{"compound": "orthorhombic intermetallic Li2BaAu3", "space_group": "Cmcm, orthorhombic", "method": "r2SCAN+rVV10", "ρ_calc [g/cc]": 9.51, "E_compound − E_competing phases [meV per atom]": 19, "atomisation energy per atom [eV per atom]": 3.40, "density of states at the Fermi level [per eV per atom]": 0.33}
{"compound": "ZnMnO3", "space_group": "R-3", "method": "r2SCAN+rVV10", "ρ_calc [g/cc]": 5.79, "E_compound − E_competing phases [meV per atom]": 3, "atomisation energy per atom [eV per atom]": 4.67}
{"compound": "tetragonal Sc4AsSe4", "space_group": "I4/m, tetragonal", "method": "r²SCAN", "bulk modulus K [GPa]": 67}
{"compound": "CrZn16Sn15Sb16As16", "space_group": "P1", "method": "r2SCAN+rVV10", "ρ_calc [g/cc]": 5.66, "E_compound − E_competing phases [meV per atom]": 34, "atomisation energy per atom [eV per atom]": 2.89, "density of states at the Fermi level [per eV per atom]": 0.00}
{"compound": "rhombohedral Sb2Se2S", "space_group": "R-3m, rhombohedral", "system": "W_Sb center", "method": "the study of a defect (r2SCAN+rVV10, against HSE06's band edges)", "mid-gap defect formation energy in the most favourable chemical-potential limit [eV]": 1.77}
{"compound": "triclinic CrGe15Te8Se8", "space_group": "P1, triclinic", "method": "r2SCANh", "volume [Å³/atom]": 25.7}
{"compound": "trigonal Cd5TeSe4", "space_group": "P3m1, trigonal", "system": "temperature: 300, doping: 20", "method": "r²SCAN", "maximum n-type power factor at 300 K (τ = 10 fs) [μW/(cm K²)]": 1.2, "n-type PF_max (best axis, 300 K, τ = 10 fs) [μW/(cm K²)]": 1.2, "n-type power factor anisotropy at 300 K (best-axis peak over worst-axis value at the same doping)": 1.1, "inertial (conductivity) effective mass at 300 K with 10²⁰ holes/cm³ [m_0]": 0.88, "p-type Nv*K* at 300 K and a carrier density of 10²⁰ cm⁻³": 0.7, "p-type PF_max (300 K, τ = 10 fs) [μW/(cm K²)]": 3.2}
{"compound": "rock-salt LaS", "space_group": "Fm-3m", "experiment": "density = 5.61 g/cm³ (cubic, 298 K)", "method": "GGA-PBEsol", "ρ_calc [g/cc]": 5.81, "E_compound − E_competing phases [meV per atom]": -149, "density of states at the Fermi level [per eV per atom]": 0.59}